NaMnMoO4F (C2/c)
functional: r2SCAN+U
volume: 14.9 Å^3/atom

MgSi₃S₂ (R3̄m)
functional: DFT-r2SCAN
volume: 20.0 Å^3/atom

Rh-Cd-Zn compound Rh₄CdZn₄ (I4mm)
functional: DFT-r2SCAN
volume: 14.1 Å^3/atom

platinum germanide (Pt₃Ge₅) (P2₁/c), no spin
functional: DFT-r2SCAN
volume: 17.9 Å^3/atom

MoNi2ZnP3 (Pm)
functional: r2SCAN+rVV10
volume: 13.7 Å^3/atom

Ho3Mn9Co2B4 (P6/mmm)
functional: DFT-r2SCAN
volume: 13.3 Å^3/atom

aluminum boride (Al₃B₂) (P3̄m1)
functional: DFT-r2SCAN
volume: 11.7 Å^3/atom

lutetium nickel oxide (Lu₂NiO₅) (C2/m)
functional: r2SCAN+U
volume: 11.4 Å^3/atom

LaPd6Si3 (P63/m)
functional: DFT-r2SCAN
volume: 16.6 Å^3/atom

Zr3TaRe4 (Im-3m)
functional: DFT-r2SCAN
volume: 17.3 Å^3/atom

Nb2Fe3Zn (P63/mmc)
functional: DFT-r2SCAN
volume: 13.8 Å^3/atom

bismuth magnesium telluride (Bi₂Mg₁₀Te₇) (Imm2)
functional: r2SCAN+rVV10
volume: 32.9 Å^3/atom